First-principles data

[DFT-PBEsol] PbHg₂Sc₃Hf₃N₅ (P3m1): heat of formation = -1.48 eV/atom
[DFT-r2SCAN] AlB₂P₃ (Cc): heat of formation = -0.37 eV/atom
[r²SCANh] TlMg₁₁Se₄S₈ (P1): heat of formation = -1.47 eV/atom
[DFT-r2SCAN] LiGdMg₁₀Se₁₂ (P3m1): heat of formation = -1.36 eV/atom